B2GP-PLYP-D3(BJ)//ωB97X-D3(BJ) run on the gas-phase dissociative ionization e⁻ + SnF3 → SnF2⁺ + F + 2 e⁻ (remark: not checked against measurements) finished: thermochemical threshold energy at 0 K = 13.61 eV
r2SCAN+rVV10//rev-vdW-DF2 run on reaction Ru(acac)(CO)* → Ru(CO)* + acac* on Al-terminated RuAl(100), acac: acetylacetonate (remark: the same calculation in rev-vdW-DF2 missed its lab check; the top lies below the separated reactants or products) finished: activation barrier from the adsorbed reactant = 0.52 eV
RPBE//rev-vdW-DF2 run on reaction SiH3CH3(g) → SiC(s) + 3 H2(g) (remark: not checked against measurements) finished: electronic reaction energy = 0.60 eV, reaction free energy with each gas at 1 bar (200 °C) = -0.59 eV, reaction free energy with each gas at 1 bar (300 °C) = -0.77 eV, reaction free energy with each gas at 1 bar (400 °C) = -0.96 eV
DFT-HSE06 run on β-Ga2O3 (C2/m), Ge on Ga's site next to a vacancy of Ga, charge -1, spin 1/2, on the Ga site with 4 O at a mean 1.84 Å and the Ga site with 4 O at a mean 1.84 Å, about Cs symmetry, nucleus: Ga with 4 O at 1.83 to 1.87 Å, 4.14 Å from the atom with the most spin, mean of 2 alike (remark: this charge is never the stable one; the sign means little, as η is near 1) finished: quadrupole coupling eQVzz/h of ⁶⁹Ga = 16.2 MHz, field-gradient asymmetry η = 0.96
r2SCAN on HSE06 geometries run on elemental silicon (Si), point defect Zn_Si, charge -1, spin 1/2, about Cs symmetry, nucleus: Si with 4 Si at 2.36 to 2.37 Å, 3.81 Å from the atom with the most spin, mean of 2 alike finished: net spin on the atom (in its Voronoi cell) = 0.033 electrons
CCSD(T)//ωB97X-D3(BJ) run on the gas-phase dissociative electron attachment e⁻ + furan → C4H3O⁻ (SMILES [c]1ccoc1) + H (remark: not checked against measurements) finished: thermochemical threshold energy at 0 K = 3.46 eV
PBEsol ΔSCF on r2SCAN+rVV10 geometries run on β-Si3N4(0001) with 6.0 NH2 and 6.0 NH per nm², C atom (in C6H18HfN3; bonded to 2 H, N and C; one of 2 alike) of the adsorbed product of the step N-Hf(NEtMe)3* + NH3 → N-Hf(NH2)(NEtMe)2* + HNEtMe (earlier: Hf(NEtMe)4 binds at N-H and loses NEtMe as HNEtMe), coverage 0.67 per nm² (remark: its lab check passed, but had no case like this; the product may have lower forms) finished: core-level C 1s binding energy (from the vacuum level of the adsorbate-free surface, calibrated to one measured line) = 289.21 eV
a collision-limit estimate on PBE0-D3(BJ) run on gas-phase reaction GeF4(thf) → GeF4 + THF, thf: tetrahydrofuran (remark: not checked against measurements) finished: log10 of an upper bound on the high-pressure rate constant in s⁻¹ (200 °C) = 12.5
r2SCAN+rVV10 run on amorphous SiO2 with 4.1 OH per nm², Si atom (in C6H16NSi; bonded to N and 2 C, and to O of the surface) of the adsorbed product of the step O-H* + SiMe3(NEt2) → O-SiMe2(NEt2)* + CH4, coverage 0.69 per nm² (remark: one small patch, and a learned potential made the glass; the surface is metastable, as it has a lower form; the product may have lower forms) finished: bond length Si-N = 1.76 Å, shortest bond length Si-C = 1.85 Å, longest bond length Si-C = 1.86 Å, bond length Si-O (to the surface) = 1.64 Å, height above the adsorbate-free surface's top heavy atom = 0.9 Å
r2SCAN + spin-orbit coupling + Boltzmann transport with a constant mean free path run on BiRe2O6 (C2/c), r2SCAN structure, axes b < c < a (remark: the same calculation in r2SCAN missed its lab check; so anisotropic that a polycrystal's value can lie far from the mean) finished: apparent carrier density from the size of the mean Hall coefficient at 295 K = 1.68 ×10²² cm⁻³, Hall mobility at 295 K per nm of mean free path = 1.14 cm²/(V s)
DFT-r2SCAN run on low-density amorphous InGaZnO4 (5.24 g/cm³), O vacancy holding one H (charge 0; as H on metal; the missing O was bonded to 1 In, 1 Ga and 1 Zn; nearest metals Zn at 1.9 Å, In at 2.3 Å, Ga at 3.2 Å, In at 3.7 Å and In at 3.8 Å) (remark: not checked against measurements; a learned potential made the glass; it may ionize in a larger cell; this form is never the stable one in HSE06) finished: standard deviation of the whole ESR pattern from In, Ga and H hyperfine splittings = 320.6 mT, standard deviation of the whole ESR pattern from In, Ga and H hyperfine splittings (without the nucleus that adds most) = 107.8 mT, participation ratio of the spin (as a share of a cell of about 170 atoms) = 0.129
RPBE + defect scattering theory run on platinum dialuminide (PtAl2) (Fm-3m), point defect Pt_Al (remark: not checked against measurements; spin-orbit coupling would change it) finished: residual resistivity in the dilute limit = 7.35 μΩ cm per at.%
ωB97X-D3(BJ) run on gaseous HfI2⁻, doublet, anion of: hafnium diiodide finished: Hf-I distance (center to ligand) = 2.726 Å, I-Hf-I angle = 180 degrees
optB88-vdW//rev-vdW-DF2 run on dissociation of adsorbed AlI2 into adsorbed AlI and I on the Al/Ni-terminated NiAl(110) surface (remark: the same calculation in rev-vdW-DF2 missed its lab check) finished: activation barrier from the adsorbed reactant = 0.12 eV
r2SCAN on PBEsol geometries run on iridium monosilicide (IrSi) (Pnma), random distribution of iridium vacancies, concentration 6% on the iridium sublattice, 3.0 per 100 sites overall finished: density of states at the Fermi level = 0.30 states/(eV atom)
HSE06 on r2SCAN+rVV10 geometries run on a free-standing (001) film of 6 cation layers cut from polar orthorhombic (Pca21) ZrO2, polar axis c, with 2 NH3 taken up on each face per 27 Å² cell, faces named by its polarization as cut (remark: not checked against measurements; the film left that phase as it relaxed, and what it became depends on the search) finished: excess energy per surface area (mean of both faces, relative to the crystal and free NH3 at 0 K) = 0.614 J/m², energy relative to the bulk monoclinic (P21/c) phase and free NH3 at 0 K = 233.2 meV per cation
DFT (LDA) run on AlN (wurtzite), Be content 8.33% and Hf content 8.33% of cation sites, no applied stress, one SQS realization with cell contents Al40Be4Hf4N48 (remark: the same calculation in r2SCAN+rVV10 missed its lab check) finished: electromechanical coupling kt² = 12.3 %
r2SCAN-D4//ωB97X-D3(BJ) run on gas-phase reaction Ru(chd)(CO)2 + C6H5OH → RuH(OC6H5)(chd)(CO)2, second reactant: a molecular model of a phenolic hydroxyl; surface modeled: an oxidised carbon mask, or a resist; chd: 1,3-cyclohexadiene (remark: not checked against measurements) finished: activation enthalpy at 298 K (from separated reactants, singlet path) = 66.3 kJ/mol
HSE06//r2SCAN+rVV10 run on initially clean amorphous HfO2 with 7.5 O atoms per nm² each replaced by 2 F, simulation cell with a 1.20 nm² cross-section parallel to the surface (remark: a rebuilt layer, which a real surface needn't reach; one patch of a glass that a learned potential made; the slab may be too thin) finished: shift of the vacuum level from the unmodified surface (against the potential deep in the slab) = 1.74 eV
RPBE on PBEsol geometries run on wolfram (W) (Im-3m), sulfur interstitial at a screw dislocation with Burgers vector b = 1/2⟨111⟩, 1/2⟨111⟩ dislocation, line along ⟨111⟩, one defect every 8.2 Å along the dislocation (remark: the same calculation in r2SCAN missed its lab check) finished: binding energy to the dislocation (positive if they attract) = 4.29 eV
DD-PBE0 run on interstitial O in amorphous In-Ga-Zn oxide (In:Ga:Zn = 3:2:1), at a site where it rests at charge 0 as a peroxide ion, with O bonded to Ga at 1.86 Å, In at 2.18 Å, and O bonded to Ga at 2.16 Å, In at 2.17 Å (remark: a learned potential made the glass; not checked against measurements, and a related check on crystals missed; one site in one model) finished: transition level below conduction band (0/-2) = 0.94 eV, transition level above valence band (0/-2) = 2.30 eV
ωB97X-D3(BJ) run on the transition state of the gas-phase reaction MoOCl4 + Si(OCH3)(OSiH3)3 → MoO(CH3O)Cl3 + SiCl(OSiH3)3, singlet path; second reactant: a molecular model of a methoxy group; surface modeled: silica finished: Mo-Cl distance (breaking bond) = 2.63 Å, Mo-Cl Mayer bond order (breaking bond) = 0.51, Si-O distance (breaking bond) = 1.91 Å, Si-O Mayer bond order (breaking bond) = 0.52, Mo-O distance (forming bond) = 1.99 Å, Mo-O Mayer bond order (forming bond) = 0.57
harmonic transition-state theory on r2SCAN+rVV10//rev-vdW-DF2 run on dissociation of adsorbed Al(C2H5)Cl2 into adsorbed Al(C2H5)Cl and Cl on the Al/Sc-terminated Al3Sc(111) surface (remark: the same calculation in rev-vdW-DF2 missed its lab check on barriers) finished: log10 of the forward rate constant in s⁻¹ (200 °C) = 11.8, log10 of the forward rate constant in s⁻¹ (300 °C) = 12.0, log10 of the forward rate constant in s⁻¹ (400 °C) = 12.1, log10 of the backward rate constant in s⁻¹ (300 °C, per site at unit coverages) = 9.9, log10 of the reaction probability per collision from the gas (300 °C) = 0.0
r2SCAN + spin-orbit coupling run on Pt2Mo-type Ni2V (Immm) (remark: not checked against measurements) finished: ballistic conductance per area (across the (001) plane) = 0.591 ×10¹⁵ S/m², ballistic conductance per area (across the (100) plane) = 1.49 ×10¹⁵ S/m², ballistic conductance per area (across the (010) plane) = 1.14 ×10¹⁵ S/m², ballistic conductance per area (across the (110) plane) = 1.37 ×10¹⁵ S/m², ballistic conductance per area (across the (101) plane) = 1.42 ×10¹⁵ S/m², ballistic conductance per area (across the (011) plane) = 1.05 ×10¹⁵ S/m²